Simulation summary

According to r2SCAN on HSE06 geometries, a cadmium dopant on a silicon site (Cd_Si) in α-quartz SiO2 (charge +1, spin 3/2, about C1 symmetry, nucleus: Cd with 5 O at 2.02 to 2.49 Å, part of the defect, 3.08 Å from the atom with the most spin) (remark: a lower, rearranged state exists; the isotropic part lacks core polarization) has an isotropic ¹¹¹Cd hyperfine coupling a of 50.3 MHz and an axial ¹¹¹Cd hyperfine coupling b (A∥ = a + 2b) of 2.36 MHz.
At the DD-PBE0 on HSE06 geometries level, an iron–cadmium defect pair (Fe_Ga–Cd_Ga) in wurtzite GaN (P6_3mc) (charge -1, spin 5/2, about Cs symmetry, nucleus: Cd with 4 N at 2.17 to 2.19 Å, part of the defect, 3.19 Å from the atom with the most spin) (remark: the isotropic part lacks core polarization) shows an isotropic ¹¹¹Cd hyperfine coupling a of -4.47 MHz and an axial ¹¹¹Cd hyperfine coupling b (A∥ = a + 2b) of -1.85 MHz.